Crystal & Symmetry & System & Theory & Remark & N(E) within ~0.4 eV of E$_F$ [states/eV per atom] \\
\hline
Al$_2$Ti & I4$_1$/amd & - & WC & - & 0.455 \\
Ga$_2$In$_3$PSb$_4$ & Imm2 & - & vdW-DF2 & - & 0.080 \\
Mg2Pd3Sn2 & R3m & Ag substituting for Pd (site 2 of 3), 1 in 12 & DFT-PBEsol & - & 0.376 \\
Pd$_4$HfCa$_3$ & P4/mmm & neutral Vac$_{\mathrm{Pd}}$ (8-fold site), 32-atom cell & HSE12 & doubtful & 0.385 \\